DFT results

CaPd4In6 (P-6m2)
functional: r²SCAN
imaginary dielectric function ε_2 (interband only) at 0.5 eV: 111
imaginary dielectric function ε_2 (interband only) at 0.75 eV: 77
imaginary dielectric function ε_2 (interband only) at 1 eV: 36
imaginary dielectric function ε_2 (interband only) at 1.25 eV: 29
imaginary dielectric function ε_2 (interband only) at 1.5 eV: 24
imaginary dielectric function ε_2 (interband only) at 2 eV: 13